β-Si3N4(0001) slab terminated by 6.0 NH2 and 6.0 NH per square nanometer of surface, N atom (in BCl2H5HfN3; bonded to 2 H, B and Hf) of the adsorbed product of the step Hf-N-H* + BCl3 → Hf-N-BCl2* + HCl (earlier: HfCl4 binds at N-H and loses Cl as HCl, then NH3 replaces the grafted group's Cl with NH2, releasing HCl (three times)), coverage 0.67 per nm²; PBEsol ΔSCF on r2SCAN+rVV10 geometries (remark: not checked against measurements; the product may have lower forms); ΔBE(N 1s) vs. gas-phase NH3 (reference N bonded to 3 H) -3.03 eV